Calculated properties

crystal, system, method, remark, result
single Ta atom on freestanding pristine monolayer 1H-WSe₂, -, HSE06+rVV10 on r2SCAN+rVV10 geometries, "not checked against measurements; a trap on the path costs more to leave; the highest hop lies on one face, not in the crossing; assumes that the spin changes freely", activation energy for penetration of the sheet from the site where it lands 0.37 eV
Y on Hf's site near the interface of monoclinic HfO2(001) on amorphous SiO2, "0.9 Å into the monoclinic HfO2 from interface 2, at a site bonded to 7 O", DFT-HSE06, one site in one model, "total spin magnetic moment (q = 0) 1 μB; shortest bond length of the Y atom, to O, charge state 0 2.049 Å; IAO charge of the Y atom, charge state 0 1.33 e; largest atomic Hirshfeld spin population, on O, charge state 0 0.74 μB"
"gadolinium–cerium co-doped tetragonal Hf₀.₅Zr₀.₅O₂ (P42/nmc), on 6.25% and 3.12% of cation sites respectively, with 1.56% of O sites vacant as compensation", "stress-free, Zr₁₅Hf₁₄Gd₂CeO₆₃ SQS supercell, one configuration", r2SCAN+rVV10, not checked against measurements, arithmetic mean of the Voigt and Reuss bulk moduli 195 GPa; modulus of rigidity (Hill average) 56 GPa
4H-silicon carbide, "substitutional iron impurity at the silicon site, polytype 4H, Si h-site, defect charge -1, spin 2S = 5, no carrier-phonon scattering, N_def = 1×10²⁰ cm⁻³", PBEsol (partly with r2SCAN force constants) + T-matrix and Boltzmann transport, the same calculation in r2SCAN missed its lab check on dopants that give free carriers; the defect's scattering is probably a little low; leaves out scattering by the defect's spin or reorientation, lattice thermal conductivity perpendicular to the c axis at 300 K 225 W m-1 K-1; κL ∥ c at 300 K 201 W m-1 K-1
a-Al₂O₃ with a surface OH coverage of 7.2 per nm², "reaction O-H* + Hf(MeCp)2Me(OMe) → O-Hf(MeCp)2(OMe)* + CH4 (Hf(MeCp)2Me(OMe) = methoxo(methyl)bis(methylcyclopentadienyl)hafnium), surface cell area 2.22 nm²", HSE06-D3(BJ)//r2SCAN+rVV10, not checked against measurements; one patch of a glass that a learned potential made; the slab has a lower form, ΔEr for forming the adsorbed products from the non-interacting reactants -2.78 eV; E(separated products) − E(separated reactants) -2.49 eV; energy required to desorb the gaseous product 0.28 eV
an interstitial O2 molecule in amorphous Ga-Zn oxide (Ga:Zn = 5:1), "at a site beside a void where it rests at charge 0 as a triplet O2 molecule, with O bonded to no metal, and O bonded to no metal, Fermi level at the conduction band minimum, against O2 gas", DFT-r2SCAN, "a learned potential made the glass; not checked against measurements, and a related check on crystals missed; without dispersion; one site in one model", "defect formation energy, q = 0 0.64 eV; defect formation energy, q = -1 -0.04 eV; defect formation energy, q = -2 -0.75 eV"
amorphous InGaZnO₄ quenched at 3 K/ps, "In atom (bonded to 6 O at 2.06 to 2.45 Å), quenched, defect-free, sample ID 2", DFT-r2SCAN, "such values missed their lab check, which had only other elements; a learned potential made the glass", C_Q(¹¹⁵In) 225 MHz; quadrupole asymmetry parameter η 0.76
amorphous oxide of In and Ga in the atomic ratio 1:2, "Ga atom (bonded to 6 O at 1.89 to 2.28 Å), quenched, defect-free, sample ID 2", LAK on r2SCAN geometries, "such values missed their lab check; a learned potential made the glass; the sign means little, as η is near 1", ⁷¹Ga quadrupole coupling constant (C_Q) 13.2 MHz